Simulation summary

compound; symmetry; functional; shear modulus [GPa]; Young's modulus [GPa]
RuSb4; P21/c; r²SCAN+rVV10; 23; 62
LaMgAsO; #129; r2SCAN meta-GGA; 38; 97
Ga4O3(AsO4)2; P1; r²SCAN+D4; 24; 63
Na2PdH4; #139; r²SCAN+rVV10; 13; 34
Ba3Sc2F12; #127; r2SCAN meta-GGA; 30; 77
Lu5Zr2TiN8; #12; r2SCAN meta-GGA; 166; 397
PaNi3; #194; r2SCAN meta-GGA; 52; 142
Tb2Au2Sn; P4/mbm; r2SCAN meta-GGA; 37; 99
NaInP2; #113; r²SCAN+rVV10; 18; 46
NaIn4Se5; #87; r2SCAN meta-GGA; 23; 60
ReRu2IrSi6; #60; r2SCAN meta-GGA; 119; 302
Ti2GeN; P63/mmc; r2SCAN meta-GGA; 95; 242
LiBe2AlGe4S8Cl8; #1; r2SCAN meta-GGA; 6; 17
Ba3C6F5; #156; r2SCAN meta-GGA; 46; 118
GeSi5; #51; r²SCAN+rVV10; 66; 161
SrPb3Cu8O8; #2; r²SCAN+U; 16; 45
Li5Nb5Rh5Tl2In3; #5; r²SCAN+rVV10; 67; 175
Tl2ZrTa2WO11; #2; r2SCAN meta-GGA; 69; 181
Cr5Ge3; #140; r2SCAN meta-GGA; 53; 130
BeTaBO5; #129; r2SCAN meta-GGA; 95; 246
LiPdH3; #167; r2SCAN meta-GGA; 35; 90
Zn3AlSe4; #215; r2SCAN meta-GGA; 4; 13
ScMgAl2; #123; r²SCAN+rVV10; 67; 155
PtBe4Al; F-43m; r2SCAN meta-GGA; 141; 330